r²SCAN+U run on Fe₂V₃Sb(PO₄)₆ [P1, No. 1] finished: effective mass of electrons = 29.00 m₀
r²SCAN+rVV10 run on C26H32N8O6S2 [P-1] finished: effective mass of electrons = 19.00 m₀
r²SCAN+U run on UOCl₂ [Pbam, No. 55] finished: effective mass of electrons = 35.00 m₀
r²SCAN+rVV10 run on Pb₂ScPaS₆ [R3, No. 146] finished: effective mass of electrons = 18.00 m₀
r²SCAN+U+rVV10 run on Cs₃K₃MnCl₈ [R-3m, No. 166] finished: effective mass of electrons = 0.52 m₀
r2SCAN run on Ca4N2S [Cmcm] finished: effective mass of electrons = 0.54 m₀
r²SCAN+U run on Sr₄Ti₃MoO₁₂ [C2/m, No. 12] finished: effective mass of electrons = 0.75 m₀
r²SCAN+rVV10 run on C2H4N6O [Pnn2] finished: effective mass of electrons = 5.90 m₀
r²SCAN+U run on Na₂MnF₅ [P2₁/c, No. 14] finished: effective mass of electrons = 50.00 m₀
r²SCAN+U+rVV10 run on CsFe₂AuBr₈ [C2/m, No. 12] finished: effective mass of electrons = 13.00 m₀
r²SCAN+rVV10 run on ordered Ba₀.₅Ca₂.₅As₂ [C2/m, No. 12] finished: effective mass of electrons = 0.83 m₀
r²SCAN+rVV10 run on RbAuNpS₃ [Cmcm, No. 63] finished: effective mass of electrons = 4.20 m₀